BeZn3Te4 (P-43m, No. 215) was studied in evGW0, where its computed band gap equals 3.16 eV.
The (010) face of GaTb2Te (Cmcm, No. 63) was studied in r2SCAN, where its surface energy σ equals 0.29 J m⁻².
Within r2SCAN, Ga3NiHf2 (Cm, No. 8) is found to have a formation energy of -0.57 eV atom⁻¹.
Within r2SCAN, the (101) face of HfCa16Ge15N32 (I-4, No. 82) is found to have a surface energy σ of 1.61 J m⁻².